DFT results

compound  symmetry  method  hole eff. mass (directional harmonic avg.) [m0]
GaInSc₃N₅  Cm, No. 8  PBE  0.498